DFT results

clean W(110) vs. amorphous SiO2 with 4.1 OH/nm², initial uptake of HfCl4 after the inhibitor iodoethane (100 Pa; a full layer wherever it stays), 10 Pa precursor partial pressure by transition-state theory on optB88-vdW//r²SCAN+rVV10 (no better than guessing on published processes) (remark: r2SCAN+rVV10 missed its lab check on sticking probabilities; first steps on ideal surfaces, not a film's selectivity; one patch of a glass that a learned potential made; the limits are for a further step that takes 1 s or no time; the slab has a lower form; this approach missed its lab check on selectivity; uptake on W(110) is rough) => minimum log10 ratio of the uptake rate on W(110) to that on SiO2 at 150 °C -14.9, minimum log10 ratio of the uptake rate on W(110) to that on SiO2 at 250 °C -15.5, minimum log10 ratio of the uptake rate on W(110) to that on SiO2 at 350 °C -15.8, upper end of the range of log10(rate on W(110) / rate on SiO2) for uptake at 150 °C -2.0, upper end of the range of log10(rate on W(110) / rate on SiO2) for uptake at 250 °C -2.4, upper end of the range of log10(rate on W(110) / rate on SiO2) for uptake at 350 °C -2.7